- Al3GaN4 (P-43m): PW91 harmonic mean of the directional hole effective masses 0.625 m_e